## PbZn16Hf15O48(10-14) (R3, no. 146)
r2SCAN meta-GGA results
remark: may be polar
surface energy σ: 1.6 J/m²